formula & system & method & average length of the Zn–N bonds [Å] & average length of the Zn–C bonds [Å] & smallest intermolecular C–H separation [Å] & nearest H–H distance between neighbouring molecules [Å] & nearest C–C distance between neighbouring molecules [Å] & smallest intermolecular Zn–C separation [Å] \\
\hline
solid Zn(C19H27N2)(Me) (C19H27N2 has SMILES c1ccc([N-]C2CCCCC2)c(=NC2CCCCC2)cc1) & crystalline molecular solid, P$\bar{1}$ symmetry, primitive-cell Z = 4 & rev-vdW-DF2 & 1.982 & 1.945 & 2.69 & 2.20 & 3.36 & 3.53 \\